First-principles data

crystal	case	theory	remark	result
wet-chemical oxidation of the Si-H bond in a Si(SiH3)3-H cluster representing silicon by aqueous HO2⁻	stepwise oxidative pathway, 1 M etchant, 3 added explicit waters	PBE0-D3(BJ)/SMD//B3LYP-D4	this method missed its lab check	ΔG of the reactant complex vs. separated reactants (25 °C) 26.1 kJ mol⁻¹; ΔG‡(TS1) vs. separated reactants (Si–O formation, 25 °C) 40.9 kJ mol⁻¹; ΔG of the adduct intermediate with respect to the separate reactants at 25 °C 31.0 kJ mol⁻¹; Gibbs free energy change from the separate reactants to transition state 2 (O–H bond formation, Si–H and O–O bond rupture, H transfer) at 25 °C 76.1 kJ mol⁻¹; ΔG of the product complex vs. separated reactants (25 °C) -403.7 kJ mol⁻¹
aqueous HO2⁻ etch step that breaks the Si-O bond of the SiO2 model cluster Si(OSiH3)2(OH)-OSiH3 but not the etchant's O-O bond	1 M etchant, 3 more waters treated explicitly, associative channel	ωB97M-V/C-PCM//B3LYP-D4	this method missed its lab check	ΔG of the reactant complex vs. separated reactants (25 °C) -20.4 kJ mol⁻¹; ΔG‡(TS1) vs. separated reactants (Si–O formation, 25 °C) 32.8 kJ mol⁻¹; ΔG of the adduct intermediate with respect to the separate reactants at 25 °C -5.3 kJ mol⁻¹; Gibbs free energy of TS2 (Si–O bond cleavage) relative to the separated reactants at 25 °C 40.7 kJ mol⁻¹; ΔG of the product complex vs. separated reactants (25 °C) 1.3 kJ mol⁻¹
aqueous cleavage of the Si-N bond of Si(NH2)2F-NHSiH3 (a cluster model of silicon nitride) by NH2OH (by its O)	1 M etchant, 3 more waters treated explicitly, associative channel	PBE0-D3(BJ)/SMD//B3LYP-D4	this method missed its lab check	ΔG of the reactant complex vs. separated reactants (25 °C) 18.9 kJ mol⁻¹; ΔG‡(TS1) vs. separated reactants (Si–O formation, 25 °C) 41.5 kJ mol⁻¹; free energy of intermediate 1 (adduct) at 25 °C with respect to the separated reactants 28.5 kJ mol⁻¹; TS2 free energy referenced to the free reactants (H-transfer step, T = 25 °C) 26.6 kJ mol⁻¹; relative free energy at 25 °C of the adduct formed as the second intermediate, with the sum of the isolated reactants set to zero 24.7 kJ mol⁻¹; G_rel of the 3rd intermediate (adduct, T = 25 °C, zero at isolated reactants) -21.7 kJ mol⁻¹
aqueous-phase reaction of HF with Si(OH)3-SiH3 (Si cluster model) that breaks the Si-Si bond	1 further explicit water, etchant at 1 mol/L, associative path	r2SCAN-D4/SMD//B3LYP-D4	this method missed its lab check	ΔG of the reactant complex vs. separated reactants (25 °C) 13.0 kJ mol⁻¹; free energy of activation from the separated reactants to the first transition state at 25 °C (Si–F bond formation with 2 hydrogen transfers) 69.4 kJ mol⁻¹; ΔG of the adduct intermediate with respect to the separate reactants at 25 °C 15.6 kJ mol⁻¹; ΔG‡ measured from the separated reactants at 25 °C (TS2: Si–Si scission and H transfer) 92.1 kJ mol⁻¹; ΔG of the product complex vs. separated reactants (25 °C) -112.3 kJ mol⁻¹
the aqueous cleavage of the Ge-H bond of Ge(SiH3)F2-H (a cluster model of SiGe) by HF	3 further explicit waters, etchant at 1 mol/L, associative path	ωB97M-V/SMD//B3LYP-D4	this method missed its lab check	ΔG of the reactant complex vs. separated reactants (25 °C) 20.0 kJ mol⁻¹; activation free energy ΔG‡ from the isolated reactants to TS1 at 25 °C (H transfer with formation of the Ge-F bond) 22.2 kJ mol⁻¹; ΔG of the adduct intermediate with respect to the separate reactants at 25 °C 21.0 kJ mol⁻¹; free energy of the Ge–H cleavage/H-transfer transition state TS2 at 25 °C relative to the reactants at infinite separation 118.9 kJ mol⁻¹; ΔG of the product complex vs. separated reactants (25 °C) -8.3 kJ mol⁻¹
aqueous cleavage of the Si-C bond of Si(OH)3-CH2OH (a cluster model of a low-k film, as made or after a plasma) by OH⁻	1 M etchant, 3 more waters treated explicitly, associative channel	DLPNO-CCSD(T)/CBS//B3LYP-D4 plus ωB97M-V/SMD solvation	this method missed its lab check	ΔG of the reactant complex vs. separated reactants (25 °C) -8.5 kJ mol⁻¹; ΔG‡(TS1) vs. separated reactants (Si–O formation, 25 °C) 40.3 kJ mol⁻¹; ΔG of the adduct intermediate with respect to the separate reactants at 25 °C 7.0 kJ mol⁻¹; ΔG‡(TS2) with respect to the separated reactants for Si–C scission with H transfer at 25 °C 105.0 kJ mol⁻¹; ΔG of the product complex vs. separated reactants (25 °C) -125.4 kJ mol⁻¹
Ge–Cl bond-breaking reaction of Ge(OH)3-Cl with water in the aqueous phase	associative mechanism, in pure water, 3 extra water molecules treated explicitly	LC-ωPBE-D3(BJ)/SMD//B3LYP-D4	this method missed its lab check	ΔG of the reactant complex vs. separated reactants (25 °C) 14.2 kJ mol⁻¹; ΔG‡(TS1) vs. separated reactants (Ge–O formation, 25 °C) 27.8 kJ mol⁻¹; free energy of intermediate 1 (adduct) at 25 °C with respect to the separated reactants 10.2 kJ mol⁻¹; relative free energy at 25 °C of the adduct formed as the second intermediate, with the sum of the isolated reactants set to zero 26.8 kJ mol⁻¹; ΔG(TS3, Ge–Cl cleavage) vs. separated reactants at 25 °C 32.6 kJ mol⁻¹; ΔG of the product complex vs. separated reactants (25 °C) 13.1 kJ mol⁻¹
aqueous cleavage of the Si-H bond of Si(OSiH3)3-H (a cluster model of silicon's native oxide) by HO2⁻ (keeping its O-O bond)	1 M etchant, 3 more waters treated explicitly, associative channel	ωB97M-V/C-PCM//B3LYP-D4	this method missed its lab check	ΔG of the reactant complex vs. separated reactants (25 °C) 31.4 kJ mol⁻¹; ΔG‡(TS1) vs. separated reactants (Si–O formation, 25 °C) 39.5 kJ mol⁻¹; ΔG of the adduct intermediate with respect to the separate reactants at 25 °C -7.8 kJ mol⁻¹; free energy of the Si–H cleavage/H-transfer transition state TS2 at 25 °C relative to the reactants at infinite separation 44.7 kJ mol⁻¹; ΔG of the product complex vs. separated reactants (25 °C) -77.5 kJ mol⁻¹
reaction of HCl with SiH2(GeH3)–GeH3 (model compound for SiGe) that cleaves the Si–Ge linkage in aqueous solution	direct mechanism with no adduct intermediate, 3 additional explicit waters, preformed etchant complex at 1 mol/L	LC-ωPBE-D3(BJ)/SMD//B3LYP-D4	this method missed its lab check	ΔG of the reactant complex vs. separated reactants (25 °C) 30.1 kJ mol⁻¹; ΔG of the intermediate vs. separated reactants (bond broken, new group bound to the center, 25 °C) 120.1 kJ mol⁻¹; ΔG of the product complex vs. separated reactants (25 °C) -13.8 kJ mol⁻¹
aqueous-phase reaction of HF plus H3O⁺ with the tin silicate model cluster Sn(OH)3–OSi(OH)3 that breaks the Sn–O bond	1 M pre-complexed etchant, +3 explicit H2O, new metal-ligand bond forms first	ωB97M-V/SMD//B3LYP-D4	this method missed its lab check; includes the metal's uptake of water; the metal may hold too few waters; forms with a further bridge, which can be much lower, were left out	ΔG of the reactant complex vs. separated reactants (25 °C) -63.2 kJ mol⁻¹; ΔG‡(TS1) vs. separated reactants (Sn–F formation, 25 °C) -23.8 kJ mol⁻¹; free-energy difference at 25 °C (first intermediate, with the bond intact and a non-water entering group attached to the metal, minus separated reactants) -96.5 kJ mol⁻¹; Gibbs energy of the 2nd intermediate with respect to the infinitely separated reactants at 25 °C (bond retained, new group other than water coordinated to the metal) -64.3 kJ mol⁻¹; ΔG(TS3, Sn–O cleavage) vs. separated reactants at 25 °C -25.3 kJ mol⁻¹; ΔG of the product complex vs. separated reactants (25 °C) -70.2 kJ mol⁻¹
Y–O bond cleavage by HCl in the yttrium silicate cluster model Y(OH)2(H2O)-OSi(OH)3 in aqueous solution	1 M pre-complexed etchant, +3 explicit H2O, new metal-ligand bond forms first	r2SCAN-D4/SMD//B3LYP-D4	this method missed its lab check; includes the metal's uptake of water; the metal may hold too few waters; forms with a further bridge, which can be much lower, were left out	ΔG of the reactant complex vs. separated reactants (25 °C) -99.8 kJ mol⁻¹; ΔG‡(TS1) vs. separated reactants (Y–Cl formation, 25 °C) -86.8 kJ mol⁻¹; Gibbs free energy of the intermediate (bond intact, new non-water ligand on the metal) relative to the separated reactants at 25 °C -101.4 kJ mol⁻¹; Gibbs free energy of TS2 (Y–O bond cleavage) relative to the separated reactants at 25 °C -68.7 kJ mol⁻¹; ΔG of the product complex vs. separated reactants (25 °C) -76.8 kJ mol⁻¹
the aqueous cleavage of the Si-C bond of Si(CH2SiH3)F2-CH2SiH3 (a cluster model of SiC or SiCO) by F⁻	3 further explicit waters, etchant at 1 mol/L, associative path	ωB97M-V/C-PCM//B3LYP-D4	this method missed its lab check	ΔG of the reactant complex vs. separated reactants (25 °C) 39.1 kJ mol⁻¹; ΔG‡(TS1) vs. separated reactants (Si–F formation, 25 °C) 42.6 kJ mol⁻¹; ΔG of the adduct intermediate with respect to the separate reactants at 25 °C 15.7 kJ mol⁻¹; Gibbs energy of the second transition state relative to the separated reactants (Si-O forms, Si-C breaks and H transfer, 25 °C) 151.0 kJ/mol; ΔG of the product complex vs. separated reactants (25 °C) -82.9 kJ mol⁻¹
reaction of HBr with InCl2(H2O)–SbH2 (model compound for InSb) that cleaves the In–Sb linkage in aqueous solution	1 M pre-complexed etchant, +3 explicit H2O, new metal-ligand bond forms first	r2SCAN-D4/SMD//B3LYP-D4	this method missed its lab check; includes the metal's uptake of water; the metal may hold too few waters	ΔG of the reactant complex vs. separated reactants (25 °C) 19.6 kJ mol⁻¹; ΔG‡(TS1) vs. separated reactants (In–Br formation, 25 °C) 29.1 kJ mol⁻¹; free-energy difference at 25 °C (first intermediate, with the bond intact and a non-water entering group attached to the metal, minus separated reactants) -13.4 kJ mol⁻¹; TS2 free energy referenced to the free reactants (H-transfer step, T = 25 °C) 67.8 kJ mol⁻¹; Gibbs energy of the 2nd intermediate with respect to the infinitely separated reactants at 25 °C (bond retained, new group other than water coordinated to the metal) 26.4 kJ mol⁻¹; ΔG(TS3, In–Sb cleavage) vs. separated reactants at 25 °C 32.9 kJ mol⁻¹
the aqueous cleavage of the Si-O bond of Si(OH)3-OSi(OH)3 (a cluster model of SiO2) by water (helped by NH4⁺)	3 further explicit waters, etchant at 1 mol/L, associative path	r2SCAN-D4/SMD//B3LYP-D4	this method missed its lab check	ΔG of the reactant complex vs. separated reactants (25 °C) -1.4 kJ mol⁻¹; free energy of intermediate 1 (adduct) at 25 °C with respect to the separated reactants 52.8 kJ mol⁻¹; relative free energy at 25 °C of the adduct formed as the second intermediate, with the sum of the isolated reactants set to zero 66.6 kJ mol⁻¹; relative Gibbs energy of the third transition state (hydrogen transfer, 25 °C, separated reactants = 0) 68.8 kJ mol⁻¹; G_rel of the 3rd intermediate (adduct, T = 25 °C, zero at isolated reactants) 69.6 kJ mol⁻¹; ΔG_TS4 relative to the sum of the isolated reactants (Si-O scission, T = 25 °C) 70.7 kJ mol⁻¹
cleavage of the Si–N bond of the silicon nitride cluster model Si(NHSiH3)(NH2)2-NH2 by H3PO4 in aqueous solution	1 M etchant, 3 more waters treated explicitly, associative channel	PBE0-D3(BJ)/SMD//B3LYP-D4	this method missed its lab check	ΔG of the reactant complex vs. separated reactants (25 °C) -24.3 kJ mol⁻¹; ΔG‡(TS1) vs. separated reactants (Si–O formation, 25 °C) 0.1 kJ mol⁻¹; free energy of intermediate 1 (adduct) at 25 °C with respect to the separated reactants -23.4 kJ mol⁻¹; relative free energy at 25 °C of the adduct formed as the second intermediate, with the sum of the isolated reactants set to zero -72.4 kJ mol⁻¹; relative Gibbs energy of the third transition state (hydrogen transfer, 25 °C, separated reactants = 0) -59.7 kJ mol⁻¹; G_rel of the 3rd intermediate (adduct, T = 25 °C, zero at isolated reactants) -62.3 kJ mol⁻¹
aqueous cleavage of the Si-As bond of SiH2(OH)-AsH2 (a cluster model of arsenic-doped silicon) by OH⁻	1 M etchant, 3 more waters treated explicitly, associative channel	ωB97M-V/C-PCM//B3LYP-D4	this method missed its lab check	ΔG of the reactant complex vs. separated reactants (25 °C) -16.3 kJ mol⁻¹; activation free energy ΔG‡ from the isolated reactants to TS1 at 25 °C (H transfer with formation of the Si-O bond) 35.6 kJ mol⁻¹; free energy of intermediate 1 (adduct) at 25 °C with respect to the separated reactants -15.8 kJ mol⁻¹; Gibbs free energy of the second intermediate (bond cleaved, new group on the central atom) relative to the separated reactants at 25 °C -55.4 kJ mol⁻¹; relative Gibbs energy of the third transition state (hydrogen transfer, 25 °C, separated reactants = 0) -31.4 kJ mol⁻¹; ΔG of the product complex vs. separated reactants (25 °C) -72.7 kJ mol⁻¹